Simulation summary

At the AMSET (on r2SCAN's bands) level, Al₂₄BiGa₇N₃₂ (Cm, #8) (wavelength: 405, thickness: 1000, diameter: 30, bias: 2, gap: HSE06, bands: semilocal) shows a μe in the photodiode of 4.0 cm²/(V s) and a μh (photodiode) of 11.7 cm²/(V s).